Computed values

GeInSbSe (P3m1) by SevenNet-0+D3(BJ) (machine-learned potential) → volume per atom 28.5 Å3/atom
Mn2PtB2 (Cmmm) by HSE06 hybrid DFT (remark: without LO-TO splitting) → top zone-centre optical mode 908 1/cm
TiV2CN2 (P3m1) by DFT (PBEsol) (remark: without LO-TO splitting) → top zone-centre optical mode 702 1/cm
Zr3S2Se2Te2 (P3m1) by rev-vdW-DF2 → average DOS within approximately ±0.2 eV of the Fermi level 0.242 states/eV per atom